Simulation summary

Within WC, orthorhombic Ba$_{2}$LaCu$_{3}$O$_{7}$ (biaxially strained by -2% in the (001) plane) is found to have a density of states within about 0.4 eV of the Fermi energy of 0.449 states/eV per atom.